Simulation summary

Compound  Case  Functional  Remark  Result
H/Si(111) at a coverage of one H on every top-layer Si atom  etch step (*Si)SiH2Cl + HCl(g) → *SiH + SiH2Cl2(g) (HCl breaking the last Si-Si back bond), in-plane cell area of 1.15 nm²  transition-state theory on HSE06-D3(BJ)//r2SCAN+rVV10  r2SCAN+rVV10 missed its lab check on barriers  log10(r/s⁻¹) for barrier crossing per vacant site from the gas at 1 Torr and 25 °C -19.7; log10(r/s⁻¹) for barrier crossing per vacant site from the gas at 1 Torr and 250 °C -10.2; log10(r/s⁻¹) for barrier crossing per vacant site from the gas at 1 Torr and 600 °C -5.1; log base 10 of the per-second reaction rate constant of the adsorbed species at 25 °C -14.1; log base 10 of the per-second reaction rate constant of the adsorbed species at 250 °C -3.2
amorphous SiO2 with 4.1 OH per nm²  etch step (*O)2Si(OH)2 + H2O(g) → (*O)Si(OH)3 + *OH (H2O breaking the Si-O back bond; once the site has reacted with 1 H2O), at the Si that starts bonded to O at 1.62, O at 1.63, O at 1.63 and O at 1.64 Å, whose 1.63 Å bond breaks, 1.45 nm² cell  transition-state theory on rev-vdW-DF2//r2SCAN+rVV10  r2SCAN+rVV10 missed its lab check on barriers; a higher saddle may lie on the way; one patch of a glass that a learned potential made; one site of one small amorphous model; the surface is metastable, as it has a lower form  log10(r/s⁻¹) for barrier crossing per vacant site from the gas at 1 Torr and 250 °C -7.5; log10(r/s⁻¹) for barrier crossing per vacant site from the gas at 1 Torr and 600 °C -3.7; log base 10 of the per-second reaction rate constant of the adsorbed species at 25 °C -14.9; log base 10 of the per-second reaction rate constant of the adsorbed species at 250 °C -3.2; log base 10 of the per-second reaction rate constant of the adsorbed species at 600 °C 3.0